{"compound": "4H-polytype SiC, (0001̄) surface with bilayer steps, remaining dangling bonds terminated by H", "system": "reaction CH3Cl(g) → CH3* + Cl* (dissociative adsorption; CH3 goes to the Si atom and Cl to the C atom) at an atom of a step's edge and the lower terrace's nearest (bare Si and bare C), 2.62 nm² slab cell", "method": "RPBE//r²SCAN+rVV10", "remark": "not checked against measurements", "adsorption energy of the reactant before it reacts (negative values mean binding) [eV]": -0.05, "product energy referenced to the separated reactants [eV]": -1.54, "E(product, best site found) − E(separated reactants) [eV]": -2.62}
{"compound": "WC", "space_group": "P6̄m2, No. 187", "system": "unsupported 0.71-nm-thick nanosheet with (0001) faces, made, 5 atomic planes thick, tungsten outermost on each side", "method": "RPBE on rescaled r²SCAN geometries", "remark": "this method missed its lab check on elements' work functions", "workfunction ϕ [eV]": 4.78}
{"compound": "GaN", "system": "point defect Cu_Ga, charge 0, spin 1, about Cs symmetry, nucleus: Ga with 4 N at 1.94 to 1.96 Å, 3.18 Å from the atom with the most spin", "method": "PBEsol on HSE06 geometries", "⁶⁹Ga quadrupole coupling constant [MHz]": 4.85, "local spin population from Voronoi analysis [electrons]": 0.006}
{"compound": "unsupported (110) nanosheet comprising 8 cationic layers of t-HfO₂ (P42/nmc)", "system": "indexed with a = 3.6 Å, b = 3.6 Å, c = 5.2 Å, no adsorbates", "method": "r²SCAN+rVV10", "remark": "this method missed its lab check; it may have no barrier to the lower form; only metastable", "percentage change from bulk in the separation of cation layers 1 and 2 (labelled from the surface inwards, mean of upper and lower faces) [%]": 3.4, "percentage change from bulk in the separation of cation layers 2 and 3 (labelled from the surface inwards, mean of upper and lower faces) [%]": 1.9, "percentage change from bulk in the separation of cation layers 3 and 4 (labelled from the surface inwards, mean of upper and lower faces) [%]": 0.7, "percentage change from bulk in the separation of cation layers 4 and 5 (labelled from the surface inwards, mean of upper and lower faces) [%]": 0.3}
{"compound": "gas-phase reaction NbCl5(SMe2) → NbCl5 + Me2S", "method": "r²SCAN-D4//PBE0-D3(BJ)", "remark": "not checked against measurements", "enthalpy of bond dissociation at 298 K [kJ mol⁻¹]": 80.6}
{"compound": "hydrogen-terminated silicon (111) with one Si-H bond per top-layer atom", "system": "etch step (*Si)Si(OH)3 + HCl(g) → *SiH + SiCl(OH)3(g) (HCl breaking the last Si-Si back bond), periodic slab with a lateral area of 1.15 nm²", "method": "r²SCAN+rVV10", "remark": "not checked against measurements", "ΔE_ads prior to reaction (< 0 when bound) [eV]": -0.40, "energy of the separated products relative to the separated reactants [eV]": -0.78, "adsorbed product complex energy with respect to the isolated reactants [eV]": -1.05, "desorption energy of the gas-phase product [eV]": 0.27}
{"compound": "gas-phase AlCl₃···Al(C₂H₅)₃ adduct formed prior to ligand exchange to Al(C₂H₅)Cl₂ and Al(C₂H₅)₂Cl", "system": "2S+1 = 1", "method": "ωB97X-D3(BJ)", "r(Al–Cl) for the bond made in the reaction [angstrom]": 2.52, "Mayer bond order (MBO) of the Al–Cl bond created during the reaction": 0.35}
{"compound": "Cl on Se's site in free-standing monolayer InSe", "method": "rev-vdW-DF2", "favored charge state with the Fermi energy at the gap centre [e]": 1}